DFT results

## CrMg6O8Zn [No. 123]
r²SCAN+U results
Zn 3d PDOS per atom integrated over occupied states: 9.9
band center ε_3d − E_F of occupied Zn states: -8.92 eV
Cr 3d PDOS per atom integrated over occupied states: 4.5
band center ε_3d − E_F of occupied Cr states: -3.62 eV
O 2p PDOS per atom integrated over occupied states: 5.4
band center ε_2p − E_F of occupied O states: -6.94 eV

## C8H7FO2 [No. 14]
r²SCAN+rVV10 results
F 2p PDOS per atom integrated over occupied states: 5.3
centre of gravity of the occupied F 2p states with respect to the top of the valence band: -6.37 eV

## InIrMgPt [No. 216]
r2SCAN results
In 5p PDOS per atom integrated over occupied states: 2.5
band center ε_5p − E_F of occupied In states: -4.38 eV

## Nb3Mn8Ga [P3m1]
r2SCAN results
Nb 4d PDOS per atom integrated over occupied states: 4.4
band center ε_4d − E_F of occupied Nb states: -2.13 eV
Mn 3d PDOS per atom integrated over occupied states: 5.7
band center ε_3d − E_F of occupied Mn states: -2.84 eV
Ga 4s PDOS per atom integrated over occupied states: 1.2
band center ε_4s − E_F of occupied Ga states: -7.12 eV

## Ge2I6Sn [No. 12]
r²SCAN+rVV10 results
I 5p PDOS per atom integrated over occupied states: 5.2
centre of gravity of the occupied I 5p states with respect to the top of the valence band: -2.31 eV

## C2HfTe2Zr3 [No. 156]
r2SCAN results
Te 5p PDOS per atom integrated over occupied states: 4.4
band center ε_5p − E_F of occupied Te states: -4.23 eV

## SrCu(TeO3)2 [C2/c]
r²SCAN+U results
O 2p PDOS per atom integrated over occupied states: 5.1
centre of gravity of the occupied O 2p states with respect to the top of the valence band: -2.41 eV

## CuGa3Ge2Mg3 [No. 189]
r2SCAN results
Ge 4s PDOS per atom integrated over occupied states: 1.5
band center ε_4s − E_F of occupied Ge states: -8.81 eV
Ge 4p PDOS per atom integrated over occupied states: 3.5
band center ε_4p − E_F of occupied Ge states: -3.29 eV

## CuIrTe4 [No. 12]
r²SCAN+rVV10 results
Te 5p PDOS per atom integrated over occupied states: 4.1
band center ε_5p − E_F of occupied Te states: -3.56 eV

## Cl6Cs2Po [No. 225]
r²SCAN+rVV10 results
Cs 5p PDOS per atom integrated over occupied states: 6.0
centre of gravity of the occupied Cs 5p states with respect to the top of the valence band: -6.20 eV
Po 6p PDOS per atom integrated over occupied states: 2.5
Cl 3p PDOS per atom integrated over occupied states: 5.5
centre of gravity of the occupied Cl 3p states with respect to the top of the valence band: -1.49 eV

## Pb2ZrTiO6 [Pm]
r2SCAN results
Ti 3d PDOS per atom integrated over occupied states: 2.0
centre of gravity of the occupied Ti 3d states with respect to the top of the valence band: -3.32 eV
O 2p PDOS per atom integrated over occupied states: 4.9
centre of gravity of the occupied O 2p states with respect to the top of the valence band: -2.50 eV

## GaMnZn3 [No. 15]
r2SCAN results
Ga 4p PDOS per atom integrated over occupied states: 3.3
band center ε_4p − E_F of occupied Ga states: -3.95 eV

## Ba2Bi3Ca2 [No. 12]
r²SCAN+rVV10 results
Ba 5p PDOS per atom integrated over occupied states: 6.0
centre of gravity of the occupied Ba 5p states with respect to the top of the valence band: -13.65 eV
Bi 6s PDOS per atom integrated over occupied states: 1.8
centre of gravity of the occupied Bi 6s states with respect to the top of the valence band: -9.80 eV
Bi 6p PDOS per atom integrated over occupied states: 4.8
centre of gravity of the occupied Bi 6p states with respect to the top of the valence band: -1.24 eV

## La6Co2Pt [P-31m]
r²SCAN+rVV10 results
Pt 5d PDOS per atom integrated over occupied states: 8.8
band center ε_5d − E_F of occupied Pt states: -4.05 eV

## Cl8PaRbTl2 [No. 10]
r²SCAN+rVV10 results
Rb 4p PDOS per atom integrated over occupied states: 6.0
centre of gravity of the occupied Rb 4p states with respect to the top of the valence band: -9.36 eV
Tl 6s PDOS per atom integrated over occupied states: 1.9
centre of gravity of the occupied Tl 6s states with respect to the top of the valence band: -3.08 eV
Tl 6p PDOS per atom integrated over occupied states: 0.7
Pa 6d PDOS per atom integrated over occupied states: 2.5

## Rb2LiAgF6 [Fm-3m]
r2SCAN results
Rb 4p PDOS per atom integrated over occupied states: 6.0
centre of gravity of the occupied Rb 4p states with respect to the top of the valence band: -7.45 eV
Ag 4d PDOS per atom integrated over occupied states: 8.9
centre of gravity of the occupied Ag 4d states with respect to the top of the valence band: -3.66 eV
F 2p PDOS per atom integrated over occupied states: 5.7
centre of gravity of the occupied F 2p states with respect to the top of the valence band: -2.14 eV